With DFT-r2SCAN, we obtain for TiPd12Ag3 in P4/mmm a total magnetic moment per atom of 0.04 μ_B/atom. Calculations on FrPu2Cl6 in C2/m with r²SCAN+rVV10 yield a total magnetic moment per atom of 1.22 μ_B/atom. Calculations on Ca7In3O2 in Cmmm with DFT-r2SCAN yield a total magnetic moment per atom of 0.02 μ_B/atom. With DFT-r2SCAN, we obtain for Zr2TiIr3 in Imma a total magnetic moment per atom of 0.00 μ_B/atom. Calculations on CuIrF6 in P-1 with DFT-r2SCAN yield a total magnetic moment per atom of 0.25 μ_B/atom. With DFT-r2SCAN, we obtain for NaCa2TcO5 in Immm a total magnetic moment per atom of 0.00 μ_B/atom. With DFT-r2SCAN, we obtain for V5FeRu2 in I4/mmm a total magnetic moment per atom of 0.14 μ_B/atom. With DFT-r2SCAN, we obtain for LaY7 in Fm-3m a total magnetic moment per atom of 0.00 μ_B/atom.